Simulation summary

formula, symmetry, case, experiment, theory, remark, result
rhenium iron arsenide (ReFeAs), "P-62m, No. 189", P = 10 GPa, -, PBEsol, -, magnetic moment 0.08 μB per atom
NbTa3Si4, Pmm2, -, -, LDA, -, formation energy per atom -0.35 eV atom⁻¹
Al3InPAs3, "Cm, No. 8", -, -, PBEsol, -, atomic volume 23.4 Å³ per atom
Fe4AsP, "P4mm, No. 99", +1.2% biaxial strain parallel to (001), -, revPBE, -, magnetic moment 0.00 μB per atom
scandium indium nitride (Sc2InN3), "C2/m, No. 12", "C2/m site ordering, fraction of unlike pairs = 50%", -, LDA, -, atomic volume 11.4 Å³ per atom
YCo3Pd2, P6322, -, -, PBE, -, cell parameter a 4.842 angstrom; c 8.968 angstrom
indium gallium nitride (InGaN2), "P3m1, No. 156", +2.4% [0001] uniaxial strain, -, PET-OMAD-S+D3(BJ) (machine-learned potential), without LO-TO splitting, highest phonon wavenumber at q = 0 (without LO–TO splitting) 639 cm⁻¹
In3AsSb2, "I-4m2, No. 119", "+2.25% (001) biaxial strain, out-of-plane dimension fixed", -, PET-MAD-S 1.6 (machine-learned potential), without LO-TO splitting, highest phonon wavenumber at q = 0 (without LO–TO splitting) 186 cm⁻¹
Ta2NbSi6, C222, -, -, r2SCAN, -, Fermi-level density of states 0.332 states/eV per atom
4H-ZnS, -, "initial space group P63mc, form 1", "ZnS (F-43m): Young's modulus 74 GPa (polycrystal, CVD, treated at high temperature and pressure); ZnS (sphalerite, F-43m): shear modulus 32.3 GPa (isotropic polycrystalline average)", SevenNet-l3i5+D3(BJ) (machine-learned potential), -, G_VRH 29.18 GPa; Hill-averaged Young's modulus 77.63 GPa; second-order elastic constant C11 117.6 GPa; second-order elastic constant C12 62.06 GPa; second-order elastic constant C13 47.66 GPa; second-order elastic constant C33 135.2 GPa
RbLaIrO4, I4mm, "+2% biaxial strain in the (100) plane, other dimensions held", -, MACE-MPA-0 (machine-learned potential), -, strain energy 10.49 meV per atom; ⟨σ∥⟩ (tension positive) 5.318 GPa
SnPbSbCl, "R3m, No. 160", +2% biaxial strain parallel to (0001), -, r2SCAN, "doubtful: the k-points may have missed a band edge, or a crossing of bands", theoretical E_gap 0.34 eV